crystal; space group; method; hole effective mass mh* harmonically averaged over directions [m₀]
trigonal GaSc2N3; P-3m1; PBEsol; 0.629